Simulation summary

| crystal | symmetry | theory | ΔH$_{f}$ [eV atom⁻¹] |
|---|---|---|---|
| LuV$_{4}$Al$_{8}$ | I4/mmm, #139 | PBE | -0.25 |